Calculated properties

According to PBEsol (partly with r2SCAN force constants) + T-matrix and Boltzmann transport, Mn on In's site in ZnInGaO4 in R3m (ordered model, charge +1, 3 unpaired electrons, no free-carrier scattering, 1e20 defects/cm³) (remark: the same calculation in r2SCAN missed its lab check on dopants that give free carriers; the defect's scattering is probably a little low; leaves out scattering by the defect's spin or reorientation; the change in the bonds probably reaches beyond the atoms calculated; the real, disordered material conducts heat much less well) has a mean phonon-defect scattering rate from the force-constant change alone (0.5 THz) of 0.010 ns⁻¹, a mean phonon-defect scattering rate from the force-constant change alone (1 THz) of 0.15 ns⁻¹, a mean phonon-defect scattering rate from the force-constant change alone (1.5 THz) of 0.83 ns⁻¹, a mean phonon-defect scattering rate from the force-constant change alone (2 THz) of 3.5 ns⁻¹, a mean phonon-defect scattering rate from the force-constant change alone (3 THz) of 28 ns⁻¹ and a mean phonon-defect scattering rate from the force-constant change alone (4 THz) of 43 ns⁻¹. At the PBEsol level, a random distribution of yttrium vacancies in orthorhombic YAl intermetallic in Cmcm (c = 6.2/100 per lattice site, or 12% relative to Y sites only) (remark: even the perfect host changes shape in PBEsol, so it may not keep this structure; the lattice partly rebuilt itself on relaxing; a cell changed shape, which a film might not allow) shows a typical distance from Y to the nearest Y of 3.42 Å, a typical distance from Y to the nearest Al of 2.99 Å and a typical distance from Al to the nearest Al of 2.68 Å. According to LC-ωPBE-D3(BJ)/SMD//B3LYP-D4, the aqueous cleavage of the Si-F bond of Si(OH)3-F by water (2 further explicit waters, in pure water, associative path) (remark: this method missed its lab check) has a Gibbs energy barrier at 25 °C (largest rise from the reactants or any minimum reached first) of 78.7 kJ/mol and a log10 of the Eyring rate per bond in s⁻¹ (25 °C, in pure water) of -1.0. At the level of a mean-field microkinetic model on rev-vdW-DF2 (worse than guessing on published processes), thermal ALD of Ir on Ir(211) using Ir(C2H4)2(acac) and O3 (doses: 10 Pa for 2 s then 100 Pa for 10 s, with 5 s purges, acac: acetylacetonate) (remark: this model missed its lab check; every site acts as a step edge in the model; the model has no sink for the precursor's carbon, so any that stays limits growth; crowding rests on a rough rule; the precursor may go on decomposing, so the real window may end far lower; the film may be impure) shows a lowest temperature of the ALD window (scanned from 50 to 400 °C) of 200 °C. According to HSE06, the Se_O defect in ZnO (zinc oxide) (most favourable atomic arrangement for each defect charge) (remark: not checked against measurements) has a transition level above the valence band top at -2% biaxial strain in the (001) plane (+1/0) of 0.317 eV. At the ωB97M-V//ωB97X-D3(BJ) level, the electron-induced gas-phase heterolytic cleavage of GeCl3(NiPr2) to GeCl3⁻ and NiPr2⁺ with rearrangement of the cation (remark: not checked against measurements) shows a thermochemical threshold energy at 0 K of 3.75 eV. At the harmonic transition-state theory on rev-vdW-DF2 level, the reaction Rh(cod)(Cp)* → Rh(cyclo[CCH2CH2CHCHCH2CH2CH])(Cp)* + H* on Rh(211) precovered with 11.2 H per nm² (1.78 nm² cell, cod: 1,5-cyclooctadiene) (remark: this method missed its lab check on clean surfaces' barriers; an adsorbate's ring lies on the surface, and has nearly left its metal; the barrier may be too high, as the path starts above the reactants' lowest state; may be too fast, as any rise to the separated fragments isn't counted) shows a log10 of the forward rate constant in s⁻¹ (200 °C) of 3.5, a log10 of the forward rate constant in s⁻¹ (300 °C) of 5.0 and a log10 of the forward rate constant in s⁻¹ (400 °C) of 6.1. According to r2SCAN+rVV10, the band of the umbrella of CH3 bonded to N (6 modes per cell) at the reacting site after the step Zn-O-H* + Hf(NMe2)4 → Zn-O-Hf(NMe2)3* + HNMe2 (earlier: ZnMe2 binds at O-H and loses Me as CH4, then H2O replaces the grafted group's Me with OH, releasing CH4) on SiO2(101) (α-cristobalite, 4.9 single silanols/nm²) (cell area 1.6 nm²) (remark: such values missed their lab check in r2SCAN+rVV10; the product may have lower forms) has a harmonic wavenumber of the band's lowest mode of 1426 cm-1 and a harmonic wavenumber of the band's highest mode of 1458 cm-1.